{"formula": "MnFeGa", "sg": "Pnma", "xc": "r2SCAN", "magnetic moment [μB per atom]": 0.00}
{"formula": "tetragonal CsRb2NpF8", "sg": "I-4m2", "xc": "r2SCAN", "magnetic moment [μB per atom]": 0.17}
{"formula": "cubic Cs2MnF6", "sg": "Fm-3m", "xc": "r²SCAN+U", "magnetic moment [μB per atom]": 0.33}
{"formula": "monoclinic Ra2SrNpO6", "sg": "P21/c", "xc": "r²SCAN+U", "magnetic moment [μB per atom]": 0.00}
{"formula": "orthorhombic MnCo", "sg": "Pmm2", "xc": "r2SCAN", "magnetic moment [μB per atom]": 1.67}
{"formula": "tetragonal FeIr2Zn", "sg": "P4/mmm", "xc": "r2SCAN", "magnetic moment [μB per atom]": 1.11}
{"formula": "GdYAg2O4", "sg": "P-3m1", "xc": "r2SCAN", "magnetic moment [μB per atom]": 0.00}
{"formula": "orthorhombic Sr5Mg2Zn", "sg": "Pbam", "xc": "r2SCAN", "magnetic moment [μB per atom]": 0.00}
{"formula": "orthorhombic Mg6CoGa2", "sg": "Imm2", "xc": "r2SCAN", "magnetic moment [μB per atom]": 0.11}
{"formula": "orthorhombic Rb3IrO2", "sg": "Pnnm", "xc": "r²SCAN+rVV10", "magnetic moment [μB per atom]": 0.00}
{"formula": "orthorhombic Ce2GeNbN5", "sg": "Cmc21", "xc": "r2SCAN", "magnetic moment [μB per atom]": 0.00}
{"formula": "orthorhombic Cs5PaF9", "sg": "Cmc21", "xc": "r2SCAN", "magnetic moment [μB per atom]": 0.07}
{"formula": "monoclinic K2Rh2USe6", "sg": "C2/m", "xc": "r²SCAN+rVV10", "magnetic moment [μB per atom]": 0.00}
{"formula": "hexagonal HfV6P4", "sg": "P-6m2", "xc": "r2SCAN", "magnetic moment [μB per atom]": 0.21}
{"formula": "orthorhombic Ti5VRh6", "sg": "Immm", "xc": "r2SCAN", "magnetic moment [μB per atom]": 0.00}
{"formula": "triclinic Tl2EuP2S7", "sg": "P-1", "xc": "r²SCAN+rVV10", "magnetic moment [μB per atom]": 0.50}
{"formula": "Sr5FeMo4O15", "sg": "P1", "xc": "r²SCAN+U", "magnetic moment [μB per atom]": 0.00}
{"formula": "tetragonal Cs2EuBr2Cl2", "sg": "I4/mmm", "xc": "r²SCAN+rVV10", "magnetic moment [μB per atom]": 1.00}
{"formula": "fcc Ti", "xc": "r2SCAN", "magnetic moment [μB per atom]": 0.00}
{"formula": "Cu2U3S7", "sg": "P63", "xc": "r2SCAN", "magnetic moment [μB per atom]": 0.50}
{"formula": "Sc5CoBi2", "sg": "Pbam", "xc": "r2SCAN", "magnetic moment [μB per atom]": 0.01}
{"formula": "orthorhombic Ti11Co4Pd9", "sg": "Cmmm", "xc": "r2SCAN", "magnetic moment [μB per atom]": 0.09}
{"formula": "Rb2Ni(SO4)2·6H2O Tutton salt", "xc": "r²SCAN+U", "magnetic moment [μB per atom]": 0.06}
{"formula": "tetragonal Ba2Ca4Bi3F2", "sg": "I4/mmm", "xc": "r²SCAN+rVV10", "magnetic moment [μB per atom]": 0.09}